First-principles data

Task: estimate the LC-ωPBE-D3(BJ)/SMD//B3LYP-D4 result for the breaking of the In-N bond in a cluster model of InN, In(OH)$_{2}$(H$_{2}$O)-NHIn(OH)$_{2}$(H$_{2}$O), by HF with H$_{3}$O⁺ participation in the aqueous phase (3 further explicit waters, etchant at 1 mol/L, its parts already together, a path on which the metal first binds the new group) (remark: this method missed its lab check; the change with temperature is unreliable; the metal has fewer neighbors than in many solids, so may react far more easily than its film; the metal may hold too few waters; ωB97M-V's barriers on metals are below measured ones; forms with a further bridge, which can be much lower, were left out).
Answer: log10 k (Eyring, per bond, k in s⁻¹, 80 °C, 1 M preassociated etchant) 1.4